DFT results

According to SCAN, Ag$_{4}$SrSb$_{2}$ (space group R$\bar{3}$m, rhombohedral) has a density of states within about 0.2 eV of the Fermi level of 0.125 states/eV per atom. According to GGA-PBE, ordered In$_{0.5}$Al$_{0.5}$ (space group R$\bar{3}$m, rhombohedral) (pressure: 4 GPa) has a density of states within about 0.2 eV of the Fermi level of 0.419 states/eV per atom and a mean Fermi velocity of 13.94 10⁵ m/s. According to r2SCAN+rVV10, Ga2SeTe2 (space group R-3m) has a density of states within about 0.2 eV of the Fermi level of 0.322 states/eV per atom. At the GGA-PBEsol level, TaTiCSi (space group R3m, rhombohedral) (pressure: 6 GPa) shows a density of states within about 0.2 eV of the Fermi level of 0.564 states/eV per atom and a mean Fermi velocity of 4.499 10⁵ m/s. At the GGA-PBE level, IrRh2 (space group P-3m1) (-1.6% biaxial strain in the (0001) plane) shows a density of states within about 0.2 eV of the Fermi level of 1.187 states/eV per atom, an energy relative to the unstrained cell of 15.17 meV/atom and a mean in-plane stress, positive in tension of -11.18 GPa. According to GGA-PBEsol, Sn$_{2}$VSc (space group Pmn2$_{1}$, orthorhombic) (non-spin-polarized) has a density of states within about 0.2 eV of the Fermi level of 0.970 states/eV per atom and an energy relative to the ferromagnetic start of 76.83 meV per V atom. At the GGA-PBEsol level, MoTiH (space group Cm, monoclinic) (uniaxial [001] strain of -3%, laterally clamped) shows a density of states within about 0.2 eV of the Fermi level of 0.695 states/eV per atom, a mean Fermi velocity of 3.708 10⁵ m/s, an energy relative to the unstrained cell of 10.93 meV/atom and a uniaxial stress, positive in tension of -9.891 GPa. At the GGA-PBE level, A15 Cr$_{3}$Ge (-1% strain applied along the [110] axis) shows a density of states within about 0.2 eV of the Fermi level of 0.780 states/eV per atom, an energy relative to the unstrained cell of 1.253 meV/atom and a uniaxial stress, positive in tension of -3.334 GPa. At the GGA-PBEsol level, Pb$_{2}$ScPS$_{6}$ (space group Fm$\bar{3}$m, cubic) shows a density of states within about 0.2 eV of the Fermi level of 0.456 states/eV per atom. According to GGA-PBE, SnCu$_{2}$Ag (space group P$\bar{6}$m2, hexagonal) has a density of states within about 0.2 eV of the Fermi level of 0.352 states/eV per atom and a mean Fermi velocity of 8.745 10⁵ m/s. According to PW91, Nb2CN (space group P3m1) has a density of states within about 0.2 eV of the Fermi level of 0.701 states/eV per atom and a mean Fermi velocity of 3.662 10⁵ m/s. At the GGA-PBEsol level, Mo$_{2}$WTaN$_{4}$ (space group P3m1, trigonal) (-1.5% strain applied along the [0001] axis) shows a density of states within about 0.2 eV of the Fermi level of 0.345 states/eV per atom, an energy relative to the unstrained cell of 5.236 meV/atom and a uniaxial stress, positive in tension of -10.46 GPa. At the GGA-PBE level, MoZrHf$_{2}$C$_{4}$ (space group C2/m, monoclinic) (+1.5% [100]/[010] shear strain) shows a density of states within about 0.2 eV of the Fermi level of 0.361 states/eV per atom, an energy relative to the unstrained cell of 1.753 meV/atom and a shear stress of 3.122 GPa. According to GGA-PBEsol, HfN (space group P6$_{3}$/mmc, hexagonal) (5 GPa, relaxed from P63/mmc) has a density of states within about 0.2 eV of the Fermi level of 0.249 states/eV per atom. According to GGA-PBEsol, RuCS (space group Pmn2$_{1}$, orthorhombic) (biaxial ε$_{∥}$ = -2.4%, (100) plane) has a density of states within about 0.2 eV of the Fermi level of 0.275 states/eV per atom. According to GGA-PBEsol, ReWS$_{2}$Se$_{2}$ (space group P$\bar{6}$m2, hexagonal) has a density of states within about 0.2 eV of the Fermi level of 0.484 states/eV per atom and a largest spin moment on one atom of 0.000 μB. According to WC, NiAs-type VP has a density of states within about 0.2 eV of the Fermi level of 0.644 states/eV per atom. At the GGA-PBEsol level, SnAgAu$_{2}$ (space group Amm2, orthorhombic) shows a density of states within about 0.2 eV of the Fermi level of 0.288 states/eV per atom. At the WC level, ordered Hf$_{0.5}$Zr$_{0.5}$N (space group P4/mmm, tetragonal) (biaxial ε$_{∥}$ = -3%, (001) plane) shows a density of states within about 0.2 eV of the Fermi level of 0.293 states/eV per atom and a mean Fermi velocity of 10.31 10⁵ m/s. At the GGA-PBE level, TiTaSiGe (space group Pmm2) (-0.8% biaxial strain in the (010) plane) shows a density of states within about 0.2 eV of the Fermi level of 0.473 states/eV per atom. According to PBE+SOC, NiRu (space group R$\bar{3}$m, rhombohedral) (biaxial ε$_{∥}$ = +1.5%, (0001) plane) has a density of states within about 0.2 eV of the Fermi level of 1.442 states/eV per atom and a mean Fermi velocity of 3.439 10⁵ m/s. According to GGA-PBE, Cu$_{3}$Li (space group I4/mmm, tetragonal) (biaxial ε$_{∥}$ = -1.5%, (110) plane) has a density of states within about 0.2 eV of the Fermi level of 0.303 states/eV per atom, a mean Fermi velocity of 8.916 10⁵ m/s, an energy relative to the unstrained cell of 3.115 meV/atom and a mean in-plane stress, positive in tension of -2.568 GPa. According to SCAN, NbSn2Te6 (space group C2/m) (on the lattice of NbPt2Te6) has a density of states within about 0.2 eV of the Fermi level of 0.520 states/eV per atom. According to GGA-PBE, Pt$_{2}$Co$_{3}$W$_{5}$ (space group P4/mmm, tetragonal) (keeping the Fe$_{5}$Co$_{3}$Pt$_{2}$ lattice) has a density of states within about 0.2 eV of the Fermi level of 1.123 states/eV per atom. According to GGA-PBEsol, MoNbC$_{2}$ (space group Pmm2, orthorhombic) (+1% biaxial (001) strain at constant perpendicular cell length) has a density of states within about 0.2 eV of the Fermi level of 0.637 states/eV per atom, a mean Fermi velocity of 3.628 10⁵ m/s, an energy relative to the unstrained cell of 5.374 meV/atom and a mean in-plane stress, positive in tension of 7.861 GPa. At the DFT-LDA level, NbWS$_{4}$ (space group P$\bar{6}$m2, hexagonal) shows a density of states within about 0.2 eV of the Fermi level of 0.416 states/eV per atom. At the GGA-PBE level, La3AlC (space group Pm-3m) (on the lattice of La3InC) shows a density of states within about 0.2 eV of the Fermi level of 0.782 states/eV per atom. According to GGA-PBE, Al$_{4}$Ni$_{4}$CoMn (space group P4mm, tetragonal) (+3% biaxial (001) strain at constant perpendicular cell length) has a density of states within about 0.2 eV of the Fermi level of 0.529 states/eV per atom, a spin polarisation near the Fermi level of -4.08 %, a largest spin moment on one atom of 3.365 μB, an energy relative to the unstrained cell of 21.56 meV/atom and a mean in-plane stress, positive in tension of 8.828 GPa. At the GGA-PBE level, Cu$_{5}$AgPt$_{2}$ (space group Cmmm, orthorhombic) (biaxial ε$_{∥}$ = +0.75%, (010) plane) (remark: doubtful) shows a density of states within about 0.2 eV of the Fermi level of 0.364 states/eV per atom. According to GGA-PBEsol, γ-MoC (space group P-6m2) has a density of states within about 0.2 eV of the Fermi level of 0.207 states/eV per atom and a mean Fermi velocity of 5.790 10⁵ m/s. According to r²SCAN, VReS3Te (space group P3m1) has a density of states within about 0.2 eV of the Fermi level of 0.451 states/eV per atom, a spin polarisation near the Fermi level of -4.56 % and a largest spin moment on one atom of 0.858 μB. At the WC level, TaHfC$_{2}$ (space group R$\bar{3}$m, rhombohedral) shows a density of states within about 0.2 eV of the Fermi level of 0.241 states/eV per atom.